Computed values

formula	symmetry	experimental value	functional	remark	result
rhombohedral Y6TeO12	No. 148	-	HSE06	-	calculated minimum direct energy gap 4.91 eV
rhombohedral strontium tellurite (SrTeO3)	No. 161	-	r2SCAN	-	calculated minimum direct energy gap 4.24 eV
tetragonal Ba2InO3Cl	No. 129	-	HSE06	-	calculated minimum direct energy gap 4.19 eV
rhombohedral Mg5GeSb2	No. 166	-	HSE06	-	calculated minimum direct energy gap 1.65 eV
cubic RbSrIrH6	No. 216	-	HSE06	-	calculated minimum direct energy gap 4.48 eV
HgF	I4/mmm	-	HSE06	-	calculated minimum direct energy gap 3.68 eV
orthorhombic La(CN2)F	No. 63	-	HSE06	-	calculated minimum direct energy gap 3.95 eV
orthorhombic RbCaBi	No. 62	-	HSE06	-	calculated minimum direct energy gap 1.32 eV
BiAsTe2Se	R3m	-	HSE06	-	calculated minimum direct energy gap 0.89 eV
monoclinic samarium orthotantalate (SmTaO4)	No. 13	SmTaO4 (C2/c): optical gap = 3.68 eV (diffuse reflectance); SmTaO4 (monoclinic): optical gap = 3.68 eV (diffuse reflectance)	HSE06	4f levels left out	calculated minimum direct energy gap 6.02 eV; calculated E_gap with SO coupling 5.57 eV
tetragonal K3GeClF6	No. 127	-	HSE06	-	calculated minimum direct energy gap 6.75 eV
orthorhombic RbAsH2	No. 38	-	r²SCAN+rVV10	-	calculated minimum direct energy gap 2.18 eV
trigonal Ba3SeS2	No. 164	-	HSE06	-	calculated minimum direct energy gap 3.14 eV; theoretical density 4.51 g/cm3; energy above the lowest-energy combination of other phases 4 meV/atom
triclinic (NO2)NO2Cl2F4	No. 1	-	PBE+D3	-	calculated minimum direct energy gap 2.06 eV
cubic K2CaGeCl6	No. 225	-	HSE06	-	calculated minimum direct energy gap 4.67 eV
KTa(BO3)2	R-3	-	HSE06	-	calculated minimum direct energy gap 5.15 eV
monoclinic InAlTe3	No. 9	-	HSE06	-	calculated minimum direct energy gap 1.86 eV
Li2PbSnS4	I-42m	-	HSE06	-	calculated minimum direct energy gap 2.94 eV
monoclinic sodium metaantimonite (NaSbO2)	No. 4	-	HSE06	-	calculated minimum direct energy gap 3.53 eV; theoretical density 4.56 g/cm3
cubic Na6MgCH4I8	No. 216	-	HSE06	-	calculated minimum direct energy gap 4.62 eV
orthorhombic K2Pd3Te4	No. 69	-	HSE06	-	calculated minimum direct energy gap 0.90 eV
GaPBr	P-3m1	-	r²SCAN+rVV10	-	calculated minimum direct energy gap 1.01 eV
orthorhombic cesium diiodobromide (CsI2Br)	No. 62	-	HSE06	-	calculated minimum direct energy gap 2.87 eV
tetragonal magnesium dicarbide (MgC2)	No. 136	-	HSE06	-	calculated minimum direct energy gap 3.99 eV
tetragonal Cs2OsO4	No. 122	-	HSE06	-	calculated minimum direct energy gap 2.21 eV
orthorhombic BaMgHF3	No. 36	-	r²SCAN+rVV10	-	calculated minimum direct energy gap 5.85 eV
trigonal ordered K1.5Na0.5BeF4	No. 164	-	HSE06	-	calculated minimum direct energy gap 9.49 eV
ThTe2I2	C2/m	-	HSE06	-	calculated minimum direct energy gap 1.49 eV
HfO2	Pnma	HfO2 (phase not stated): smallest direct gap = 5.9 eV	HSE06	-	calculated minimum direct energy gap 6.27 eV
K3Ti2O4F3	Fmm2	-	HSE06	-	calculated minimum direct energy gap 4.42 eV
triclinic lithium lanthanum double tungstate (LiLaW2O8)	No. 1	-	HSE06	-	calculated minimum direct energy gap 5.73 eV
tetragonal ordered In0.5Al0.5Te	No. 140	-	HSE06	-	calculated minimum direct energy gap 0.23 eV